DFT results

formula & symmetry & case & method & bond length r(C–C) in the defect center [Å] \\
\hline
4H-CSi & P6$_3$mc, hexagonal & ($\mathrm{Ti_{Si}}$–$\mathrm{C_{i}}$) defect complex, 4H, q = -1, Cs symmetry & HSE06 at r2SCAN's lattice & 1.381 \\